Compound  Case  Theory  Remark  Arrhenius E_des for intact molecular desorption at 250 °C [eV]  log10 of the rate coefficient for molecular desorption in s⁻¹ at 150 °C  log10 of the rate coefficient for molecular desorption in s⁻¹ at 250 °C  log10 of the rate coefficient for molecular desorption in s⁻¹ at 350 °C
amorphous SiO2 with 4.1 OH/nm²  bis(ethylcyclopentadienyl)ruthenium adsorbed on a full inhibitor layer of 1,3-diisopropylimidazol-2-ylidene (bound by IiPr + H* → C9H17N2*; 0.7 per nm²), 1.45 nm² of surface per supercell  transition-state theory on rev-vdW-DF2//r2SCAN+rVV10  not checked against measurements; one patch of a glass that a learned potential made; the slab has a lower form; with estimated vibrations  0.72  9.7  11.3  12.4